{"formula": "Y2ScTe4", "sg": "C2/m, monoclinic", "xc": "r2SCAN+rVV10", "bulk modulus K [GPa]": 44}
{"formula": "CaSbF5", "sg": "Pbcm, orthorhombic", "xc": "r2SCAN", "density-of-states mass of conduction electrons [m_e]": 0.91, "conduction band effective density of states Nc at 300 K [cm⁻³]": 2.2e+19, "energy distance from the lowest conduction band to the next [eV]": 0.25, "effective mass (holes) [m_e]": 6.3, "density-of-states mass md* for holes [m_e]": 8.6, "Nv at 300 K [cm⁻³]": 6.4e+20}
{"formula": "Hf4CuP", "sg": "P4/mcc, tetragonal", "xc": "r2SCAN", "remark": "metallic, and in good metals electrons carry most of the heat", "B/G ratio": 2.40, "longitudinal wave speed cL [km s⁻¹]": 4.23, "transverse elastic wave velocity vt [km s⁻¹]": 2.19, "mean sound velocity vm [km s⁻¹]": 2.45, "TD [K]": 278, "minimum lattice thermal conductivity [W/(m·K)]": 0.70}
{"formula": "C8H16CuN4O2", "sg": "P-1", "xc": "r2SCAN+rVV10", "average Bader charge of N [e]": -1.28, "average Bader charge of H [e]": 0.05, "average Bader charge of Cu [e]": 1.10, "average Bader charge of C [e]": 0.72, "average Bader charge of O [e]": -1.27}
{"formula": "KCr(SeO4)2", "sg": "C2/m, monoclinic", "xc": "r2SCAN shifted to the HSE06 gap", "refractive index na at 589 nm": 1.73, "nb(589 nm)": 1.74, "refractive index at 589 nm normal to the ab plane": 1.76}
{"formula": "Ca3Rh2Au", "sg": "P4/mmm", "xc": "r2SCAN", "absorptive part of the interband relative permittivity at 3 eV": 5.4, "absorptive part of the interband relative permittivity at 5 eV": 7.0}
{"formula": "C24H42As2Br2Pd", "sg": "P-1, triclinic", "xc": "r2SCAN+rVV10", "ΔEf [eV/atom]": -0.1}
{"formula": "Tl2MnVF6", "sg": "Fm-3m", "xc": "r2SCAN+U", "electron band mass [m_e]": 0.45}
{"formula": "Ti3MnAl3Ge2", "sg": "P-62m", "xc": "r2SCAN", "unscreened plasma frequency [eV]": 1.54, "vF,rms [×10⁵ m/s]": 2.03, "bulk resistivity × electron mean free path [×10⁻¹⁶ Ω m²]": 47.0, "minimum plasma frequency [eV]": 1.52, "highest plasma frequency ωp in any direction [eV]": 1.58, "resistivity–mean free path product along the best axis [×10⁻¹⁶ Ω m²]": 45.7}
{"formula": "Au3Si", "sg": "Pmmn, orthorhombic", "xc": "r2SCAN", "reflectance at a wavelength of 450 nm [%]": 62, "reflectance at a wavelength of 550 nm [%]": 69, "reflectance at a wavelength of 633 nm [%]": 72, "reflectance at a wavelength of 650 nm [%]": 73}
{"formula": "Li2CaNpBr8", "sg": "P-1, triclinic", "xc": "r2SCAN+rVV10", "magnetization [T]": 0.095}
{"formula": "Na3Ca2PuO6", "sg": "C2/m, monoclinic", "xc": "r2SCAN shifted to the HSE06 gap", "photon energy at which the direct absorption coefficient reaches 1 μm⁻¹ [eV]": 3.64, "calculated blueshift of the absorption onset from the bandgap [eV]": 0.49, "photon energy at which the direct absorption coefficient reaches 10 μm⁻¹ [eV]": 5.37, "direct optical absorption coefficient α at λ = 589 nm [per μm]": 0.00, "ideal PCE at 0.5 μm absorber thickness (direct transitions only) [%]": 0.6}
{"formula": "Mn3Co4As", "sg": "I4/mmm, tetragonal", "xc": "r2SCAN", "bare Drude plasma energy [eV]": 3.09, "lowest volume plasmon energy Ep [eV]": 17.20, "solar absorptivity of the opaque material [%]": 48, "luminous transmittance T_lum for a 10 nm thin film [%]": 20, "spectral width of the indefinite-permittivity range [eV]": 0.00, "average interband dielectric loss factor ε″ over the 800–2500 nm band": 26}
{"formula": "C20H15AuN2Sn", "sg": "C2/c", "xc": "r2SCAN+rVV10", "E above hull [meV per atom]": 254, "cohesive energy per atom [eV/atom]": 5.19, "density [g cm⁻³]": 2.22, "formation energy with SOC [eV/atom]": 0.099}
{"formula": "Zr2Se", "sg": "C2/m", "xc": "r2SCAN", "spectral width of the indefinite-permittivity range [eV]": 0.00, "average interband dielectric loss factor ε″ over the 800–2500 nm band": 27}
{"formula": "Na3Bi2USe6", "sg": "C2/m, monoclinic", "xc": "r2SCAN+rVV10 shifted to the HSE06 gap", "refractive index in the long-wavelength limit": 2.84, "electronic contribution to the dielectric constant": 8.05, "refractive index at 589 nm": 2.88, "birefringence in the long-wavelength limit": 0.309, "birefringence at 589 nm": 0.186, "photon energy at which the direct absorption coefficient reaches 1 μm⁻¹ [eV]": 1.55}